Calculated properties

Formula; Case; Theory; Rh–N(ammine) Wiberg bond order; Minimum Rh–water Wiberg bond order; Maximum rhodium–water bond order (Wiberg)
[Rh(NH₃)₂(H₂O)₄]3+ in water; octahedral, S = 0; ωB97M-V/SMD//B3LYP-D4 with no outer waters; 0.53; 0.28; 0.35